Simulation summary

When AuGeTe (P1) is calculated with r²SCAN+rVV10, the Au 5d partial density of states at the Fermi level per eV per Au atom is 0.014, the Ge 4s partial density of states at the Fermi level per eV per Ge atom is 0.012, the Ge 4p partial density of states at the Fermi level per eV per Ge atom is 0.025, the Te 5s partial density of states at the Fermi level per eV per Te atom is 0.002 and the Te 5p partial density of states at the Fermi level per eV per Te atom is 0.038.
When K4SnAs2F14 (P-1) is calculated with DFT (r2SCAN), the electric field gradient V$_{zz}$ at Sn is 2.02 ×10²¹ V/m², the Sn-site field-gradient asymmetry parameter is 0.83, the electric field gradient V$_{zz}$ at As is -22.8 ×10²¹ V/m², the As-site field-gradient asymmetry parameter is 0.33, the As quadrupolar coupling magnitude is 171 MHz and the frequency of the uppermost As NQR line is 87.1 MHz.